| Crystal | Space group | System | Method | Remark | Result |
|---|---|---|---|---|---|
| Ta$_2$C | #164 | Rh substituting for C, chemical potentials bounded by the elemental phases or spontaneous vacancy formation, competing compounds not considered | PBEsol on r²SCAN geometries | not checked against measurements | solution energy of Rh under Ta-rich conditions, relative to bulk Rh 4.32 eV; solution energy of Rh under C-rich conditions, relative to bulk Rh 6.32 eV |
| thermal (plasma-free) ALD of W on W(110), WCl$_6$ + (CH$_3$)$_3$CNH$_2$ chemistry | - | doses: 10 Pa for 2 s then 100 Pa for 10 s, with 5 s purges | a mean-field microkinetic model on RPBE//rev-vdW-DF2 (worse than guessing on published processes) | this model missed its lab check; etching; that may be false, as this functional puts deposition too far uphill; etching may be this functional's error | net W GPC at 400 °C -0.34 atoms/nm² |
| amorphous In-Ga mixed oxide with a molar In-to-Ga ratio of 1:2 | - | O atom (bonded to 2 In and 2 Ga; 3.26 Å from the defect) at an O vacancy (charge 0; the missing O was bonded to 1 In and 2 Ga; nearest metals Ga at 1.5 Å, In at 1.9 Å, Ga at 2.4 Å, In at 3.2 Å and Ga at 3.6 Å) | r2SCAN | such values missed their lab check; a learned potential made the glass | ¹⁷O quadrupole coupling constant (C_Q) 3.23 MHz; EFG asymmetry parameter η 0.80 |
| Si on Hf's site near the interface of Hf0.5Zr0.5O2/SiO2 on Si(001) | - | in a-Hf$_{0.5}$Zr$_{0.5}$O$_2$, 0.9 Å from interface 2, the first SiO$_2$–Hf$_{0.5}$Zr$_{0.5}$O$_2$ interface, 6-fold O-coordinated site | HSE06 | one site in one model | integrated spin density in charge state -1 1 Bohr magnetons; shortest bond distance from the Si atom, to a neighbouring O, charge state -1 1.650 Å; intrinsic atomic orbital (IAO) partial charge of Si in charge state -1 1.70 e; maximum Hirshfeld spin moment on a single atom (Zr), charge state -1 0.43 Bohr magnetons |
| amorphous In-Ga-Zn-O (In:Ga:Zn = 5:1:6) | - | Zn atom (neighbours O at 1.93, 1.97 and 2.04 Å; H at 1.71 Å; nearest metal Zn at 2.93 Å; 1.71 Å from the defect) at an O vacancy holding one H (charge -1; as H on metal; the missing O was bonded to 4 Zn; nearest metals Zn at 1.8 Å, Zn at 1.9 Å, Zn at 2.1 Å, Zn at 2.1 Å and Ga at 3.5 Å) | HSE06 ΔSCF on r²SCAN geometries | not checked against measurements; a learned potential made the glass; it may ionize in a larger cell; metals trap two of the electrons, and in HSE06 such forms are almost never as stable as charge +1; without the cell's charged background, about 0.2 eV higher per unit of positive charge | Zn 2p chemical shift in binding energy, referenced to the average of all Zn sites in the defect-free film 0.11 eV |
| a single Al adatom on monolayer WSe2 under 1.5% of biaxial tension | - | - | HSE06+D3(BJ)//r²SCAN+rVV10 | the same calculation in r2SCAN+rVV10 missed its lab check on metal adatoms; the program warned about an electronic state; may depend on the cell and k-mesh | atomic adsorption energy with respect to the isolated atom (negative means binding) -1.251 eV |
| NH$_3$ overlayer on Rh(100) | - | slab area 1.16 × 10⁻¹⁴ cm² per cell | optB88-vdW//rev-vdW-DF2 | - | adsorption energy per adsorbate averaged over the adlayer, 0.9 per square nanometre, negative if bound -1.16 eV; adsorption energy per adsorbate averaged over the adlayer, 3.4 per square nanometre, negative if bound -0.98 eV; adsorption energy per adsorbate averaged over the adlayer, 5.2 per square nanometre, negative if bound -0.83 eV; adsorption energy per adsorbate averaged over the adlayer, 6.9 per square nanometre, negative if bound -0.70 eV |
| Cu$_2$Al$_3$ | #164 | isolated [0001] nanowire with a diameter of 1.09 nm, made, wire stoichiometry Al$_{19}$Cu$_{13}$, 32 atoms in the 1D unit cell, temperature 300 K, axial current flow | r2SCAN | not checked against measurements | ballistic conductance G$_b$ 5.24 G₀; ballistic Landauer conductance per cross-sectional area G/A 0.437 ×10¹⁵ S/m²; Sharvin conductance per unit area relative to the bulk value 0.821; ratio of electrical conductivity to that of the bulk for a common constant relaxation time 0.553 |
| Ti | #194 | Au solute atom at an Ti lattice site near the I2 SF on (0001) | r2SCAN | this method missed its lab check; this method probably overstates the magnetism | Δγ per 1% of sites (dilute random solution estimate) -27.1 mJ/m² |
| amorphous In-Ga mixed oxide with a molar In-to-Ga ratio of 1:5 | - | O atom (bonded to 2 In and 2 Ga; 3.48 Å from the defect) at interstitial H (charge -1; as a hydroxyl; nearest metals Ga at 2.2 Å, Ga at 2.3 Å, Ga at 2.3 Å, Ga at 2.6 Å and Ga at 2.7 Å) | HSE06 on r²SCAN geometries | such values missed their lab check; a learned potential made the glass; metals trap two of the electrons, and in HSE06 such forms are almost never as stable as charge +1; includes a lasting rearrangement of the glass | ¹⁷O quadrupole coupling constant (C_Q) 1.31 MHz |
| SiHCl$_3$(ads) → SiCl$_3$(ads) + H(ads) on MoSi$_2$(112) (tetragonal, Si termination, F precoverage 16.9 nm⁻²) | - | slab area 1.24 × 10⁻¹⁴ cm² per cell | rev-vdW-DF2 | this method missed its lab check on clean surfaces' barriers; the surface itself rearranges; the layer rearranges into a higher form than its reference, and a lower one may exist; the layer has a lower arrangement that the search missed; may include a further rebuilding of the surface; further bonds break past the saddle | reverse activation energy relative to the separately adsorbed products 2.26 eV |
| GaN | - | Mn-Be pair (Mn$_{\mathrm{Ga}}$–Be$_{\mathrm{i}}$), charge +2, spin 2, about Cs symmetry, nucleus: Ga with 4 N at 1.92 to 1.95 Å, 3.24 Å from the atom with the most spin, mean of 2 alike | PBEsol on HSE06 geometries | the isotropic part lacks core polarization | A$_{iso}$(⁶⁹Ga) 20.3 MHz; ⁶⁹Ga anisotropic hyperfine parameter b (A∥ = a + 2b) 1.28 MHz |
| MgF$_2$ | #136 | rutile-type, [001] uniaxial tension, all other stress components relaxed | r2SCAN | - | true tensile stress at 1% strain 1.74 GPa; true tensile stress at 2.5% strain 4.19 GPa; true tensile stress at 5% strain 7.95 GPa; true tensile stress at 7.5% strain 11.3 GPa; true tensile stress at 10% strain 14.2 GPa; true tensile stress at 12.5% strain 16.6 GPa |
| HfZrO$_4$ | #7 | F-Y pair (F$_{\mathrm{O}}$–Y$_{\mathrm{Zr}}$), ordered alloy, lowest-energy configuration for each charge state | HSE06 | not checked against measurements | (0/2-) CTL above the VBM 5.44 eV; pressure derivative of the (0/-2) level position above the valence-band maximum 12 meV/GPa; shift per unit pressure of the (0/-2) trap depth measured from the conduction band edge, E$_C$ − E$_T$ -1 meV/GPa |
| reaction Al(CH3)2(Cp)* → Al(CH3)(Cp)* + CH3* on Al/Cu-terminated η2-CuAl(001) (axes b < c < a) | - | - | harmonic transition-state theory on r²SCAN+rVV10//rev-vdW-DF2 | the same calculation in rev-vdW-DF2 missed its lab check on barriers | log10 k$_{fwd}$ (s⁻¹) at 200 °C 11.4; log10 k$_{fwd}$ (s⁻¹) at 300 °C 11.7; log10 k$_{fwd}$ (s⁻¹) at 400 °C 11.9; log10 of the reverse rate constant in s⁻¹ at 300 °C, per site at unit coverages 13.1; base-10 logarithm of the reactive sticking coefficient at 300 °C 0.0 |
| SiF$_3$–NHSiF$_3$ in an aqueous environment | - | reactant, before attack at the bond written as a dash | B3LYP-D4/C-PCM | - | Si–N distance to the leaving group 1.685 Å |
| pristine Ru(0001) slab | - | band of the antisymmetric Pt-C stretch of CH3 bonded to Pt (2 modes per cell) at the reacting site after the step Pt(MeCp)Me3 → C9H15Pt* + H* (Pt(MeCp)Me3 dissociates at a C-H bond of the ring's methyl), computational cell 1.0 nm² in area | rev-vdW-DF2 | the product may have lower forms | mean bond distance of the stretching bonds 2.052 Å |
| As$_2$Se$_3$ in the amorphous state | - | reaction As-Se + HCl → As-Cl + H-Se of one molecule with one As-Se bond, at one 2.4 Å bond picked as typical, with the attacked As bonded to 3 Se, and the leaving Se to 1 Se and 1 As at an angle of 97° to the bond | r²SCAN on r²SCAN+rVV10 geometries | barely checked against measurements; a learned potential made the glass; other bonds change too; probably about 0.2 eV too low, to judge by coupled cluster on molecules; the highest of 2 saddles; includes a lasting rearrangement of the glass | saddle-point energy (isolated molecule + pristine glass taken as zero) 1.16 eV |
| pre-reaction complex of the gas-phase ligand exchange HfHCl$_3$ + AlH$_3$ → HfH$_2$Cl$_2$ + AlH$_2$Cl | - | 2S+1 = 1 | PW6B95-D3(BJ)//ωB97X-D3(BJ) | not checked against measurements | enthalpy relative to the separated reactants at 298 K -162.4 kJ/mol |
| amorphous InGaZnO4 of low density (5.53 g/cm³) | - | mean spectrum of 8 random O atoms, defect-free, quenched sample 6, 1 eV broadening, energy scale calibrated to ZnO's measured peak | r²SCAN with a full core hole | not checked against measurements; a learned potential made the glass | height of the only peak in the O K-edge absorption cross-section 1.00 Mb |
| NbN | #187 | Na diffusion via vacancies, on the Nb sublattice, in a pair with one Nb vacancy | PBEsol on r²SCAN geometries | not checked against measurements; a structure wasn't relaxed in its final electronic state; activation energies built on it missed their lab check | in-plane migration barrier, (001) plane 2.63 eV; upper bound on the barrier to 3D long-range migration, E$_m$ 3.79 eV; highest saddle-point energy for solute jumps, relative to the most stable solute–vacancy pair 0.69 eV |
| dissociation of H from adsorbed AlH$_3$(N(CH$_3$)$_3$), leaving AlH$_2$(N(CH$_3$)$_3$)* with H* also adsorbed, on the Al/Ru-terminated (110) facet of RuAl | - | - | rev-vdW-DF2 | this method missed its lab check; it probably has a faster way to split | energy barrier for the surface reaction from the adsorbed initial state 0.07 eV; apparent activation energy relative to the gas-phase reactant -3.64 eV |
| GaAs | - | Zn-vacancy pair (Zn$_{\mathrm{Ga}}$–v$_{\mathrm{Ga}}$), M$_{tot}$ = 2 μ_B at q = 0, M$_{tot}$ = 1 μ_B at q = -1 | r2SCAN | the same atoms are lower as another defect; it has rearranged away from the named sites; the spin is unsure | mass-weighted atomic displacement between the relaxed 0 and -1 charge states 13.23 amu^½ Å; maximum atomic displacement between charge states 0 and -1 1.32 Å |
| IrSi | Pnma | free-standing 3.14 nm thick (001) film, 40 atomic layers, both faces Si-terminated and cut 0.89 Å above the next Ir layer, 300 K, current along [100] | PBEsol + non-self-consistent spin-orbit coupling on rescaled r²SCAN geometries | not checked against measurements | ballistic conductance per unit width 6.22 G₀/nm; ballistic Landauer conductance per cross-sectional area G/A 0.154 ×10¹⁵ S/m²; Sharvin conductance per unit area relative to the bulk value 0.798; ratio of electrical conductivity to that of the bulk for a common constant relaxation time 0.503 |
| NiCl$_2$* → NiCl* + Cl* on Si-terminated NiSi$_2$(111) with 15.6 Si/nm² preadsorbed | - | slab area 1.15 × 10⁻¹⁴ cm² per cell | RPBE//rev-vdW-DF2 | this method puts whole depositions too far uphill; an adsorbed state may be short-lived; it may split as it lands | reaction energy with each species adsorbed separately -0.44 eV |
| reaction of H$_2$SO$_4$ with MoO$_2$(OH)–OMoO$_2$OH (model compound for MoO$_3$) that cleaves the Mo–O linkage in aqueous solution | - | 3 additional explicit water molecules, 1 M preassociated etchant, incoming ligand binds to the metal first | PBE0-D3(BJ)/SMD//B3LYP-D4 | this method missed its lab check; the metal has fewer neighbors than in many solids, so may react far more easily than its film; the metal may hold too few waters; ωB97M-V's barriers on metals are below measured ones; forms with a further bridge, which can be much lower, were left out | effective activation Gibbs energy at 25 °C (maximum rise above the lowest preceding minimum, reactants included) 53.6 kJ/mol; log10(k$_{Eyring}$/s⁻¹) per bond at 25 °C with 1 mol/L pre-associated etchant 3.4 |
| fluorite CaF$_2$ | - | O-F pair (O$_{\mathrm{F}}$–F$_{\mathrm{i}}$), charge -1, C3v symmetry, atom: the defect's F, with 1 O, 4 Ca and 7 F as neighbours | r2SCAN | - | single-atom spring constant k$_{max}$ along the stiffest direction with all other atoms clamped 5.97 eV/Å²; second-largest eigenvalue of the single-atom Hessian (all other atoms frozen) 5.90 eV/Å²; lowest eigenvalue of the single-atom Hessian (all other atoms frozen) 5.81 eV/Å² |
| ZrO$_2$ on Si(001) with an interfacial SiO$_2$ layer | - | O atom (bonded to 2 Si at 1.64 to 1.66 Å with an angle of 142°; 3.2 Å from the defect's centre; at the Si/SiO2 interface at the channel's upper face) at interstitial H (charge -1; 2.8 Å into the amorphous SiO2 from the Si/SiO2 interface at the channel's upper face) in a stack | PBEsol ΔSCF on HSE06 geometries | atoms' shifts narrowly missed their lab check; one small model of the interface; atoms move off their sites | O 1s XPS chemical shift from the mean line inside the amorphous SiO$_2$ on the top face of the channel in the defect-free stack -1.05 eV; ΔE$_{IS}$(O 1s) relative to the mean line in defect-free amorphous SiO$_2$ on the channel's upper face -0.01 eV; relaxation (final-state) component of the O 1s BE shift with respect to the mean line in the undefected amorphous SiO$_2$ on the channel's upper face -1.04 eV |
| Ta(CH$_3$O)$_2$(OH)$_3$ + H$_2$O → Ta(CH$_3$O)(OH)$_4$ + CH$_3$OH (gas-phase protonolysis) | - | - | PBE0-D3(BJ)//ωB97X-D3(BJ) | the same calculation in ωB97M-V missed its lab check on activation energies; the saddle lies below the separated products | 298 K activation enthalpy for the singlet channel measured from the separated-reactant asymptote -8.4 kJ/mol |
| H migration in bulk fcc Cu | - | - | PBEsol | the same calculation in r2SCAN missed its lab check | energy penalty for substitutional occupancy by H relative to its most stable state there 1.08 eV; relative stability of the H interstitial (energy above the lowest-energy H state there) 0.00 eV |
| Ru$_2$Al$_3$ | #139 | one B atom captured by the Al monovacancy, energetically most favorable Al site | r2SCAN | not checked against measurements | log₁₀ c$_v$ for 50% B trapping at 100 °C (c$_v$ in vacancies per host atom) -40.5; log₁₀ c$_v$ for 50% B trapping at 400 °C (c$_v$ in vacancies per host atom) -22.8; log₁₀ c$_v$ for 50% B trapping at 800 °C (c$_v$ in vacancies per host atom) -14.6 |
| amorphous Ga-Zn mixed oxide with a molar Ga-to-Zn ratio of 1:1 | - | O atom (bonded to 2 Ga and 1 Zn; 3.04 Å from the defect) at interstitial H (charge -1; as H on metal; nearest metals Zn at 1.6 Å, Zn at 1.8 Å, Ga at 3.1 Å, Ga at 3.2 Å and Zn at 3.3 Å) | HSE06 on r²SCAN geometries | such values missed their lab check; a learned potential made the glass; usually not the lowest form at this charge | ¹⁷O quadrupole coupling constant (C_Q) 4.29 MHz |